Cu2O(100) with 5.6 bridging OH per nm² (a model of copper's native oxide), reaction HfCl4 → HfCl3* + Cl* at a full inhibitor layer of ethanol (bound by EtOH + OH* → C2H5O* + H2O; 5.6 per nm²), less one molecule per cell,, 1.43 nm² cell, gas at 10 Pa; transition-state theory on optB88-vdW//r²SCAN+rVV10 (remark: not checked against measurements; a higher saddle may lie on the way; a product has no bond to the surface, and might desorb; the product can fall back, so it assumes a further step that takes 1 s; with estimated vibrations); log10 of the net rate per site in s⁻¹, ignoring competing reactions (150 °C) 4.2; log10 of the net rate per site in s⁻¹, ignoring competing reactions (250 °C) 2.7; log10 of the net rate per site in s⁻¹, ignoring competing reactions (350 °C) 0.3
decomposition of adsorbed Al(C2H5)I2 to adsorbed AlI2 and adsorbed C2H5 on Al-terminated θ-CuAl2(001); harmonic transition-state theory on r²SCAN+rVV10//rev-vdW-DF2 (remark: the same calculation in rev-vdW-DF2 missed its lab check on barriers); log10 of the forward rate constant in s⁻¹ (200 °C) 6.5; log10 of the forward rate constant in s⁻¹ (300 °C) 7.5; log10 of the forward rate constant in s⁻¹ (400 °C) 8.1; log10 of the backward rate constant in s⁻¹ (300 °C, per site at unit coverages) 8.0; log10 of the reaction probability per collision from the gas (300 °C) 0.0
wurtzite AlN with B on 8.33% of the cation sites, stress-free, one quasi-random Al44B4N48 cell; r²SCAN+rVV10; effective coordination number of Al 4.0; mean bond length of Al 1.883 Å; effective coordination number of B 4.0; mean bond length of B 1.660 Å; effective coordination number of N 3.8; mean bond length of N 1.851 Å
uncharged aqueous species [Sc(HO2)3(H2O)3], dodecahedral, singlet, ligand bound by 3 O and 2 OH, protonated at O and coordinated O ×2; ligand, in any protonation state: peroxide; B3LYP-D4/C-PCM with 12 explicit outer waters; mean bond length from Sc to the ligand's O 2.100 Å; mean bond length from Sc to the ligand's OH 2.263 Å; mean bond length from Sc to water 2.281 Å; number of hydrogen bonds donated to the outer waters 8; number of hydrogen bonds accepted from the outer waters 6
bixbyite indium sesquioxide, interstitial Co atom (Co(i)); r²SCAN with HSE06 band edges (remark: a lower state may be missing); zero phonon line (hole capture at charge +1) 2.29 eV; relaxation energy (hole capture at charge +1) 0.74 eV; emission width at 300 K (hole capture at charge +1) 0.52 eV
the reaction Si2H6* → 2 SiH3* on Si-terminated TaSi2(10-12); optB88-vdW//rev-vdW-DF2 (remark: not checked against measurements; an adsorbate has partly split); reaction energy (each species adsorbed separately) -0.61 eV
Ru(C6H6)(chd) adsorbed on Ru(10-11), chd: 1,3-cyclohexadiene; detailed balance with unit sticking on optB88-vdW//rev-vdW-DF2 (remark: the same calculation in rev-vdW-DF2 missed its lab check on binding energies); log10 of the desorption rate constant in s⁻¹ (200 °C) -1.7; log10 of the desorption rate constant in s⁻¹ (300 °C) 1.7; log10 of the desorption rate constant in s⁻¹ (400 °C) 4.1
unsupported (001) nanosheet comprising 6 cationic layers of m-HfO2 (P21/c), 2×1 cell, bare, doped with 2 N for O and 1 O vacancy per 53 Å² cell, dopants in the middle layers; PBEsol on r²SCAN+rVV10 geometries (remark: not checked against measurements); solution energy (taking up NH3 and giving off H2O) 3.051 eV per N; magnitude of the change on doping in the vacuum-level step 0.12 eV
β-ZrF4(100) slab, reaction Zr* + 4 F* + Hhfac(g) → Zr vacancy + ZrF3(hfac)(g) + HF(g) at a top Zr atom (originally bonded to 6 F), lateral cell area of 1.54 nm²; r²SCAN+rVV10 (remark: this method missed its lab check on which materials etch); overall reaction energy per atom removed 3.36 eV
low-density a-InGaZnO4 containing one V_O, ρ = 4.75 g cm⁻³; DFT-HSE06 (remark: a learned potential made the glass; not checked against measurements; the RPA puts such levels lower in energy); standard deviation over samples of the transition level (+2/0, between each charge's most stable site) 0.05 eV
amorphous SiO2 with 4.1 F per nm², butanethiol adsorbed, 1.45 nm² cell, gas at 10 Pa; transition-state theory on r²SCAN+rVV10 (remark: not checked against measurements; one patch of a glass that a learned potential made; the slab has a lower form); log10 of the equilibrium fractional coverage by the intact molecule, ignoring reactions (250 °C) -7.5
polar orthorhombic (Pca21) Hf0.5Zr0.5O2 with Ca on 6.25% of the cation sites and compensating vacancies on 3.12% of the O sites, (001) epitaxial film, +2% biaxial strain, alloy modeled by one Hf15Zr15Ca2O62 SQS; DFT-r2SCAN (remark: not checked against measurements); lattice constant a 5.378 Å; lattice constant b 5.158 Å; lattice constant c 5.060 Å
In-Zn-O in the amorphous phase (In:Zn at. ratio 1:1), O atom (bonded to 3 In at 2.04 to 2.12 Å), sample 1, generated by quenching, no defect introduced; r²SCAN with semicore states (remark: such values missed their lab check; a learned potential made the glass); quadrupole coupling C_Q of ¹⁷O 4.17 MHz
HCl/Si0.5Ge0.5(100) adsorption system, clean p(2×2) substrate with buckled dimers, intact molecule, surface coverage 0.82 nm^-2; HSE06-D3//r²SCAN+rVV10 (remark: the same calculation in r2SCAN+rVV10 missed its lab check; one random arrangement of the alloy; at best metastable, as a reacted form is lower in r2SCAN+rVV10); adsorption energy (negative if bound) -0.41 eV
platinum dialuminide (PtAl2) [Fm-3m, No. 225], N hopping between interstitial positions, p(N2) = 1 bar, dilute-solution approximation, compound formation neglected; RPBE + harmonic transition-state theory on rescaled r²SCAN geometries and vibrations (remark: not checked against measurements; a lower, broken-up form of the interstitial isn't counted); log10 of the permeability in atoms/(m s) (100 °C) -8.3; log10 of the permeability in atoms/(m s) (400 °C) 3.6; log10 of the permeability in atoms/(m s) (800 °C) 9.2
isolated Li⁰–Hg⁰ atom pair, head-on impact, CM-frame energies, lowest electronic state obtained; scalar-relativistic LDA (remark: not checked against measurements); distance of closest approach (at 1 eV) 1.919 Å; distance of closest approach (at 3 eV) 1.666 Å; distance of closest approach (at 10 eV) 1.339 Å; distance of closest approach (at 30 eV) 1.055 Å; distance of closest approach (at 100 eV) 0.775 Å; distance of closest approach (at 300 eV) 0.552 Å
SiI3N(CH3)2* → SiI2N(CH3)2* + I* on the Si-terminated tetragonal WSi2(112) surface; RPBE//rev-vdW-DF2; energy of the transition state relative to the gas-phase reactant 0.71 eV
InP(110) slab, initially bare, with H surface coverage of 1.4 atoms per square nanometre, reaction H(g) → H(surface), lateral cell area of 1.47 nm²; r²SCAN+rVV10 (remark: this method missed its lab check on metals); mean reaction energy (from zero up to this coverage) -2.48 eV
H–Si(111) (one Si–H bond per surface Si), band of the rock of CH3 bonded to Si (mixed with the antisymmetric Si-C stretch of CH3 bonded to Si; the 3rd highest in wavenumber of 3 such; 3 modes per cell) at the reacting site after the step Si-H* + SiMe3(NMe2) → Si-SiMe3* + HNMe2, lateral cell size 1.2 nm²; r²SCAN+rVV10 (remark: the product may have lower forms); harmonic wavenumber of the band's lowest mode 677 cm-1; harmonic wavenumber of the band's highest mode 690 cm-1
alpha-AlF3 [R-3c], Na on Al's site; DFT-HSE06 (remark: this charge state isn't settled); distance from the Na atom to its nearest neighbour, F (charge -1) 1.99 Å; displacement of the Na atom from the lattice site (charge -1) 0.33 Å; distance from the Na atom to its nearest neighbour, F (charge -2) 2.07 Å; displacement of the Na atom from the lattice site (charge -2) 0.00 Å
aqueous conversion of [CoCl5(H2O)]²⁻ (octahedral, singlet) to [CoCl5(H2O)]²⁻ (octahedral, quintet); r²SCAN-D4/SMD//B3LYP-D4 with no outer waters (remark: not checked against measurements; a closed shell was kept, though an open one is lower; a species may have a lower form); standard Gibbs energy change at 25 °C 0.8 kJ/mol
Cl abstraction from adsorbed cyclo[CH(SiCl2)CHCHCHCH] giving adsorbed cyclo[CH(SiCl)CHCHCHCH] and adsorbed Cl on Ni-terminated δ-Ni2Si(100) (b < a < c setting); harmonic transition-state theory on optB88-vdW//rev-vdW-DF2 (remark: the same calculation in rev-vdW-DF2 missed its lab check on barriers); log10 of the forward rate constant in s⁻¹ (200 °C) 9.9; log10 of the forward rate constant in s⁻¹ (300 °C) 10.4; log10 of the forward rate constant in s⁻¹ (400 °C) 10.7; log10 of the backward rate constant in s⁻¹ (300 °C, per site at unit coverages) 10.7
fluorinated w-ZnO(10-10) (11.9 F/nm²), ligand transfer F* + HI → I* + HF, which hands I to a top Zn atom (originally bonded to 4 F and 1 O), lateral cell area of 1.34 nm²; r²SCAN+rVV10 (remark: the surface is metastable, as it has a lower form); I-Zn distance at the transition state (a bond that the reaction forms) 4.00 Å; H-F distance at the transition state (a bond that the reaction forms) 1.24 Å; H-I distance at the transition state (a bond that the reaction breaks) 1.82 Å; F-Zn distance at the transition state (a bond that the reaction breaks) 2.07 Å; lower bound on the transition state's imaginary frequency 160 cm-1
wurtzite aluminium nitride, interstitial C atom (C(i)), charge +3, spin 1/2, about C3v symmetry, nucleus: C with 3 N at 1.46 to 1.47 Å and 3 Al at 2.24 to 2.25 Å, part of the defect and with the most spin; r²SCAN on HSE06 geometries (remark: this charge is never the stable one; a lower, rearranged state exists); net spin on the atom (in its Voronoi cell) 0.518 electrons
N_S point defect in unsupported puckered 2D GeS; r²SCAN+rVV10 with spin–orbit coupling (remark: such values missed their lab check); transition level above valence band (+1/0) -0.18 eV; transition level below conduction band (+1/0) 2.13 eV; transition level relative to the vacuum level (+1/0) -5.51 eV; transition level above valence band (0/-1) 0.71 eV; transition level below conduction band (0/-1) 1.25 eV; transition level relative to the vacuum level (0/-1) -4.63 eV
antiparallel bilayer of boron phosphide on WS2 with its upper layer shifted 1/6 of the cell's long diagonal from AbA Ac stacking, sites lettered from the bottom, anions in capitals, strained to a common lattice, AbA Ba is at 1/3; r²SCAN+rVV10 (remark: not checked against measurements); energy relative to AbA Ba stacking 11.69 meV per unit cell; interlayer spacing between the facing atomic planes 3.658 Å; electrostatic potential step (vacuum above minus below) 82.9 mV
La7Ni16 [I-42m], r2SCAN structure; DFT-PBEsol; product ρλ of resistivity and mean free path (constant mean free path, along a) 33.2 ×10⁻¹⁶ Ω m²; product ρλ of resistivity and mean free path (constant mean free path, along c) 31.7 ×10⁻¹⁶ Ω m²; product ρλ of resistivity and mean free path (constant mean free path, from the conductivity's mean over directions) 32.7 ×10⁻¹⁶ Ω m²
the reaction RuO4* → RuO3* + O* on Al-terminated RuAl(100) precovered with 6.5 CH3 per nm², 1.07 nm² cell; harmonic transition-state theory on optB88-vdW//rev-vdW-DF2 (remark: the same calculation in rev-vdW-DF2 missed its lab check on clean surfaces' barriers; the surface itself rearranges; the layer rearranges into a higher form than its reference, and a lower one may exist; the barrier may be too high, as the path starts above the reactants' lowest state; the saddle has no imaginary mode on a rigid slab; may be too fast, as any rise to the separated fragments isn't counted); log10 of the forward rate constant in s⁻¹ (200 °C) 1.6; log10 of the forward rate constant in s⁻¹ (300 °C) 3.7; log10 of the forward rate constant in s⁻¹ (400 °C) 5.1
cyclopentadienyl on NiSi(111) with mixed Ni–Si termination, simulation cell of 1.54 nm² in the surface plane; optB88-vdW//rev-vdW-DF2 (remark: not checked against measurements; the surface itself rearranges); mean formation energy per adsorbate (3.9 per nm², against CH4(g) and H2(g)) 4.98 eV
α-quartz germanium oxide [P3_121, No. 152], F replacing O paired with an interstitial H atom (F(O)–H(i)), most favourable atomic arrangement for each defect charge; DFT-r2SCAN (remark: not checked against measurements); relaxation volume (charge 0) 13.7 Å³; slope of the formation energy with tensile biaxial strain in the (001) plane (charge 0) -33 meV/%; slope of the formation energy with tensile strain under uniaxial stress along [100] (charge 0, minimum over orientations) -22 meV/%; slope of the formation energy with tensile strain under uniaxial stress along [100] (charge 0, maximum over orientations) -1 meV/%
the gas-phase dissociative electron attachment e⁻ + CH2FCH2F → CH2FCHF⁻ (as loosely held pieces) + H, parent molecule: 1,2-difluoroethane; PBE0-D3(BJ)//ωB97X-D3(BJ) (remark: not checked against measurements); thermochemical threshold energy at 0 K 2.12 eV
gaseous P(O)H, name: hydridooxophosphorus; ωB97M-V//ωB97X-D3(BJ); change in the cation's energy on relaxing from the neutral's geometry -0.01 eV; change in the anion's energy on relaxing from the neutral's geometry -0.10 eV